Simulation summary

Calculations on Gd3Ga5O12 (110)/AlInAs2 (112) [zincblende (110)] with r²SCAN+rVV10 yield a work of separation of 1.19 J/m², a shortest distance across of 1.72 Å and an interface dipole of -0.334 eV.